We ran PBEsol on Ga2TeS in R-3m and found that its ΔH_f is -0.28 eV/atom.

We ran LDA on LiAlHf2O6 in P4/mmm (remark: doubtful: it includes the strain energy of another functional's geometry) and found that its ΔH_f is -2.74 eV/atom.

When AuNiSn2 in P3m1 is calculated with SevenNet-l3i5 (machine-learned potential), the ΔH_f is -0.23 eV/atom.

We ran PBEsol on Ba2CdHgSe4 in Pmn21 and found that its ΔH_f is -1.21 eV/atom.

We ran PBEsol on TaHf2Si3C6 in P3m1 and found that its ΔH_f is -0.07 eV/atom.

We ran PBEsol on tetragonal BaTiO3 and found that its ΔH_f is -3.23 eV/atom. Measurements on it find a formation enthalpy of -394.8 kcal/mol, or -3.424 eV/atom.

We ran rSCAN on Pb2ZrTiO6 in P4/mmm (initialized in the P4/mmm phase) (remark: doubtful: it includes the strain energy of another functional's geometry) and found that its ΔH_f is -2.65 eV/atom.

When LaMn2Li3 in P6/mmm is calculated with PBEsol (remark: not the ground state), the ΔH_f is 0.37 eV/atom.

When Sc2InN3 in P4/mmm is calculated with AM05 (remark: doubtful: it includes the strain energy of another functional's geometry), the ΔH_f is -1.42 eV/atom.

We ran PBEsol on LiMnPO4 in P-42c and found that its ΔH_f is -2.15 eV/atom.

When Ga3AlO6 in R3 is calculated with PBE (remark: doubtful: it includes the strain energy of another functional's geometry), the ΔH_f is -2.16 eV/atom.

We ran SevenNet-0 (machine-learned potential) on Al2InN3 in C2/m and found that its ΔH_f is -0.56 eV/atom.

When CdPbSeTe in Pmm2 is calculated with PET-OMat-S+D3(BJ) (machine-learned potential), the ΔH_f is -0.30 eV/atom.

When YAl5N6 in C2/m is calculated with PET-OMat-S (machine-learned potential), the ΔH_f is -1.19 eV/atom.

We ran optB86b-vdW on Mo2Pt in R32 (remark: doubtful: it includes the strain energy of another functional's geometry) and found that its ΔH_f is -0.13 eV/atom.

When HfTi2CN2 in P3m1 is calculated with PET-OMat-S (machine-learned potential), the ΔH_f is -1.50 eV/atom.

We ran PBEsol on LaLuGa2O6 in I-42m and found that its ΔH_f is -2.69 eV/atom.

When Hf2ZrSnSe8 in I-42m is calculated with MACE-MPA-0+D3(BJ) (machine-learned potential), the ΔH_f is -0.95 eV/atom.

When KCl in P63/mmc is calculated with PET-OMAD-S (machine-learned potential), the ΔH_f is -1.94 eV/atom. Experiment gives KCl (Fm-3m) a formation enthalpy of -437 kJ/mol (298 K).

When PbSrTi2O6 in P4mm is calculated with PBE, the ΔH_f is -2.74 eV/atom.

When MoNiSi in F-43m is calculated with SevenNet-l3i5 (machine-learned potential), the ΔH_f is -0.29 eV/atom.

When SrZnSi3 in I4mm is calculated with PET-MAD-S 1.6 (machine-learned potential), the ΔH_f is -0.18 eV/atom.

When WMoPt2 in Pm is calculated with r²SCAN, the ΔH_f is -0.18 eV/atom.

When BaSrZrNbO6 in F-43m is calculated with PBEsol, the ΔH_f is -3.14 eV/atom.

When L10 CoPt is calculated with PBE, the ΔH_f is -0.08 eV/atom.

When Hg2PI in R3m is calculated with PBE (remark: doubtful: it includes the strain energy of another functional's geometry), the ΔH_f is -0.10 eV/atom.

We ran PW91 on CoPdNi in P3m1 (remark: doubtful: it includes the strain energy of another functional's geometry) and found that its ΔH_f is 0.07 eV/atom.

When ZrSi in Cmmm is calculated with LAK, the ΔH_f is -0.46 eV/atom. Experiment gives ZrSi (FeB type, Pnma) a formation enthalpy of -37 kcal/mol (298 K).

When NaLiIn2Te2 in P-3m1 is calculated with PBE, the ΔH_f is -0.36 eV/atom.

We ran LDA on HfZr3O8 in P-4m2 (remark: doubtful: it includes the strain energy of another functional's geometry) and found that its ΔH_f is -3.79 eV/atom.

We ran MACE-MPA-0 (machine-learned potential) on Sr2ZrNbO6 in P4/mmm (initialized in the P4/mmm phase) and found that its ΔH_f is -3.11 eV/atom.

When CoPtFe in P3m1 is calculated with PET-OMat-S (machine-learned potential), the ΔH_f is -0.02 eV/atom.